{"compound": "Y5Co5Ga", "space_group": "Cmcm, #63", "method": "r2SCAN", "bulk elastic modulus [GPa]": 78}